Calculated properties

compound & space group & case & functional & remark & result & observed \\
\hline
(110) monoclinic Nb6C5 surface & - & slab thickness = 9.1 Å & GGA-PBE & - & mean distance to the nearest neighbour 2.092 Å; distance between the film's outermost nuclei 8.024 Å; shortest distance between two atoms 2.029 Å & - \\
(100) IrCoGeSi surface & #4 & slab thickness = 9.4 Å & GGA-PBE & - & surface energy 1.16 J/m² & - \\
(010) IrPtSi2 surface & #11 & slab thickness = 7.1 Å & optB88-vdW & - & density of states within about 0.2 eV of the Fermi level 0.456 states/eV per atom & - \\
NbMo2 & P-3m1 & (10-10) surface, 7.7 Å film & MACE-MPA-0 (machine-learned potential) & - & surface energy 3.01 J/m² & - \\
boron arsenide (BAs) & #187 & nanosheet, 1-layer-thick film & HSE06@PBE & - & calculated smallest direct gap 1.186 eV & bulk BAs (F-43m): smallest direct gap 4.12 eV (298 K, ellipsometry) \\
Hg4STe3 & I-42m & I substituting for S, 1 in 4 & GGA-PBEsol & doubtful & substitution energy -0.10 eV & - \\
zinc silicon nitride (ZnSiN2) & #160 & - & MACE-MPA-0 (machine-learned potential) & - & elastic constant C44 68.52 GPa & - \\
MoPt & Pmma & (001) surface, 14.7 Å film & r2SCAN+rVV10 & doubtful: it includes the strain energy of another functional's geometry & surface energy 2.70 J/m² & - \\
In3AlPAs3 & P3m1 & neutral Al-on-P antisite, 32-atom cell, from the pure elements & PBE+D3(BJ) & doubtful: it includes the strain energy of another functional's geometry & formation energy 2.91 eV & - \\
Cd2Mn3Te5 & #160 & - & GGA-PBE & not the ground state & calculated band gap 0.27 eV & - \\
(100) Sr4As2O surface & #139 & slab thickness = 9.6 Å & GGA-PBEsol & - & surface energy 0.71 J/m² & - \\
titanium orthosilicate (TiSiO4) & #109 & - & GGA-PBEsol & doubtful: the cell and its end members may not have kept one structure & energy of mixing from TiO2 and SiO2 in the P42/mnm structure 77.40 meV/atom & - \\
Hg4SeTe2S & #6 & - & DFT-LDA & doubtful: it includes the strain energy of another functional's geometry & energy of mixing from Hg4SeTe3 and Hg4SeS3 in the Pmm2 structure 8.622 meV/atom & - \\
MgBC & #187 & Cl incorporated on the B sublattice, doped with 25% chlorine & revTPSS & doubtful: the average over energy may be far from the value at the Fermi level itself, and can even change the other way & density of states within about 0.4 eV of the Fermi level 0.005 states/eV per atom & - \\
Ta2MoCo & Fm-3m & - & GGA-PBE & - & formation energy -0.14 eV per atom & - \\
(11-20) ScVC2 surface & #166 & slab thickness = 7.7 Å & GGA-PBE & - & mean distance to the nearest neighbour 2.059 Å; distance between the film's outermost nuclei 6.295 Å; shortest distance between two atoms 1.919 Å & - \\